Compound; Space group; Case; experiment; Method; Remark; Calculated band gap [eV]
SnPbSe2; P4/nmm; -; -; PBE0; doubtful: the step to a band edge, which was taken from another method's bands, may not hold here; 0.4
thortveitite-type Ge₂In₂O₇; C2/m; -; band gap 4.43 eV; PW91; -; 1.8
Pt2AlCu9; P4/mmm; -; -; PW91; -; 0.0
tetragonal HfO₂; -; at a pressure of 8 GPa; HfO2 (phase not stated): band gap 6.0 eV (gate oxide); HSE06@PBE; -; 6.4
B₄CeCo₆Y; P6/mmm; (0001) plane strained biaxially by +1.5%; -; r2SCAN; -; 0.0
HfO₆PbSr₂; P4/mmm; keeping the Sr₂HfTiO₆ lattice; -; HSEsol; doubtful: the pseudopotential, basis or grid may have caused an error; 3.0
Cu3Ti-type Cu₃Sn; -; (001) plane strained biaxially by -2.4%; unstrained Cu3Sn (phase not stated): band gap 0 eV (a metal, no gap); PBE; -; 0.0
Pb₃S₂Se; I4/mmm; (001) plane strained biaxially by -0.5%; -; HSE06@PBE; -; 0.5